DFT results

| crystal | symmetry | system | method | heat of formation [eV/atom] | measured |
|---|---|---|---|---|---|
| zinc platinum oxide (ZnPtO<sub>2</sub>) | R-3m | - | r2SCAN | -0.93 | - |
| Ba2FeCrO5 | P4/nmm | - | r2SCAN+U | -2.43 | - |
| Ba<sub>3</sub>Sr<sub>4</sub>Gd<sub>3</sub>Y<sub>3</sub>PtTe<sub>12</sub> | R3 | - | r2SCAN | -1.78 | - |
| titanium molybdenum silicide (TiMoSi<sub>2</sub>) | P4/nmm | - | r2SCAN | -0.44 | - |
| GeN | P2<sub>1</sub>/m | - | r2SCAN | -0.07 | - |
| zinc aluminum antimonide (Zn<sub>3</sub>AlSb<sub>3</sub>) | P-6m2 | - | r2SCAN+rVV10 | 0.13 | - |
| NaNbF<sub>6</sub> (sodium hexafluoroniobate) | Fm-3m | - | r2SCAN | -3.36 | - |
| molybdenum germanide (Mo<sub>9</sub>Ge) | P4/m | - | r2SCAN | 0.25 | - |
| Fe-Ni-Ga compound Fe<sub>2</sub>NiGa<sub>4</sub> | I4/mmm | - | r2SCAN | -0.15 | - |
| Al2HfN3 | P-3m1 | - | r2SCAN | -1.45 | - |
| Ta3SiBi2 | C2/m | - | r2SCAN+rVV10 | -0.21 | - |
| copper iron hafnium oxide (CuFeHf<sub>2</sub>O<sub>6</sub>) | Pc | - | r2SCAN+U | -2.80 | - |
| titanium tantalum nitride (TiTaN<sub>3</sub>) | Amm2 | - | r2SCAN | -1.44 | - |
| palladium titanium molybdenum oxide (PdTiMoO<sub>6</sub>) | C2/c | - | r2SCAN | -2.02 | - |
| niobium nitride (Nb<sub>3</sub>N) | C222<sub>1</sub> | - | PBEsol | -0.74 | - |
| Ca<sub>2</sub>PbSnTeSe<sub>3</sub> | R3m | - | r2SCAN+rVV10 | -1.36 | - |
| yttrium titanium oxide (Y<sub>3</sub>TiO<sub>6</sub>) | Cmmm | - | r2SCAN+U | -3.49 | - |
| cadmium chromium sulfide (CdCr<sub>3</sub>S<sub>4</sub>) | Pmn2<sub>1</sub> | - | r2SCAN | -0.70 | - |
| lutetium gallium oxide (LuGaO) | P4/nmm | - | r2SCAN | -2.25 | - |
| Ca<sub>3</sub>LaNi<sub>2</sub>Co<sub>2</sub>N<sub>4</sub> | P-4 | - | r2SCAN | -0.78 | - |
| Zr-Mo-Ga compound ZrMoGa<sub>3</sub> | Pc | - | PBEsol | -0.35 | - |
| copper molybdenum oxide (Cu<sub>2</sub>MoO<sub>3</sub>) | P2<sub>1</sub>/m | no spin | r2SCAN | -1.32 | - |
| mercury rhenium chloride (HgReCl<sub>6</sub>) | R3 | - | r2SCAN+rVV10 | -0.90 | - |
| MgZrTe3 | C2/m | - | r2SCAN+rVV10 | -1.00 | - |
| cobalt palladium platinum germanide (Co<sub>2</sub>PdPtGe<sub>2</sub>) | P2<sub>1</sub>/m | - | r2SCAN | -0.19 | - |
| MnGeO4 | I41md | - | r2SCAN+U | -1.88 | - |
| hafnium palladium germanide (Hf<sub>3</sub>Pd<sub>4</sub>Ge) | Im-3m | - | r2SCAN | -0.45 | - |
| iron scandium tantalum oxide (FeScTaO<sub>5</sub>) | P-1 | - | r2SCAN+U | -3.02 | - |
| clinoenstatite (magnesium metasilicate) | - | - | r2SCAN | -3.07 | formation enthalpy = -1546.8 kJ/mol, or -3.2062 eV/atom (clinoenstatite, 298.15 K) |
| BaPdSc2O6 | Cmcm | - | r2SCAN | -2.68 | - |
| (C<sub>2</sub>H<sub>5</sub>ON)(As<sub>4</sub>O<sub>6</sub>) | P-1 | - | r2SCAN+D4 | -0.88 | - |
| bismuth magnesium telluride (Bi<sub>2</sub>Mg<sub>10</sub>Te<sub>7</sub>) | C2 | - | r2SCAN+rVV10 | -0.80 | - |